GaInP2 (Cm) ((001)-plane biaxial strain: +1%) was studied in DFT-PBEsol, where its E_strained − E_unstrained equals 1.723 meV per atom and its average in-plane stress (σ_xx + σ_yy)/2 (tensile > 0) equals 1.271 GPa.
Within PET-OMAD-S (machine-learned potential), Mo3WN4 (P-6m2) (under +3.38% shear between [11-20] and [1-100]) is found to have an E_strained − E_unstrained of 5.774 meV per atom and a shearing stress (τ) of 5.898 GPa.
Pb4C3Ge (P-4m2) ((001)-plane biaxial strain: +1.5%) was studied in PET-OMAD-S (machine-learned potential), where its E_strained − E_unstrained equals 2.773 meV per atom and its average in-plane stress (σ_xx + σ_yy)/2 (tensile > 0) equals 1.383 GPa.
Within PBEsol+D3(BJ), Ga3InSb4 (P3m1) ((0001)-plane biaxial strain: +3%) is found to have an E_strained − E_unstrained of 17.06 meV per atom and an average in-plane stress (σ_xx + σ_yy)/2 (tensile > 0) of 3.142 GPa.
Within PET-OMat-S (machine-learned potential), Li4PCl (R-3m) ((0001)-plane biaxial strain: -4.5%) is found to have an E_strained − E_unstrained of 20.52 meV per atom and an average in-plane stress (σ_xx + σ_yy)/2 (tensile > 0) of -4.336 GPa.
Al2PAs (P-4m2) (uniaxial strain ∥ [110]: +2%, transverse dimensions constant) was studied in r²SCAN+rVV10, where its E_strained − E_unstrained equals 3.387 meV per atom and its tension-positive uniaxial stress equals 2.533 GPa.
Within DFT (LDA), WMoO6 (P4mm) (+1% biaxial strain in the (001) plane) is found to have an E_strained − E_unstrained of 4.070 meV per atom and an average in-plane stress (σ_xx + σ_yy)/2 (tensile > 0) of 4.615 GPa.
Zn3MgO4 (P3m1) ((11-20)-plane biaxial strain: +0.5%) was studied in MACE-MPA-0 (machine-learned potential), where its E_strained − E_unstrained equals 0.342 meV per atom and its average in-plane stress (σ_xx + σ_yy)/2 (tensile > 0) equals 0.893 GPa.
Within GFN1-xTB (tight binding), GaInN2 (Pmn21) (+2% uniaxial strain parallel to [010]) is found to have an E_strained − E_unstrained of 2.060 meV per atom and a tension-positive uniaxial stress of 2.203 GPa.
Within SevenNet-l3i5 (machine-learned potential), Ga3InCu4O8 (P-3m1) (+2% equibiaxial strain in (10-10), other strain components zero) is found to have an E_strained − E_unstrained of 11.87 meV per atom and an average in-plane stress (σ_xx + σ_yy)/2 (tensile > 0) of 7.495 GPa.
Within PET-MAD-S 1.6 (machine-learned potential), ZnCuS2 (P3m1) ((0001)-plane biaxial strain: +1%) is found to have an E_strained − E_unstrained of 1.501 meV per atom and an average in-plane stress (σ_xx + σ_yy)/2 (tensile > 0) of 1.279 GPa.
CdZnO2 (R3m) (+1.12% shear strain between [11-20] and [0001]) was studied in DFT-PBEsol, where its E_strained − E_unstrained equals 0.096 meV per atom and its shearing stress (τ) equals 0.194 GPa.